Ba2MnCu3Sb4 (P-4m2) was studied in PBE, where its mass density equals 6.61 g/cc, its E_coh equals 3.31 eV/atom and its density of states at the Fermi level equals 0.42 per eV per atom.
Within r²SCAN+U, Li2NiFe2O5 (Cmcm) is found to have an atomic volume of 8.8 Å³ per atom.
Within PBE, Li2TaIr4Al (P4/mmm) is found to have an atomic volume of 13.8 Å³ per atom.
Within r²SCAN, Li7Cu2Ga (Imma) is found to have an atomic volume of 14.9 Å³ per atom.
Within r²SCAN, KLaSiS4 (P21) is found to have an atomic volume of 26.3 Å³ per atom.
BaMnBiAs (I4/mmm) was studied in r²SCAN, where its net magnetization equals 0.00 μB per atom.
Within r²SCAN, double perovskite La2ZnPtO6 is found to have an atomic volume of 12.6 Å³ per atom.
Within r²SCAN, BaPdGe2As (I4mm) is found to have a net magnetization of 0.00 μB per atom.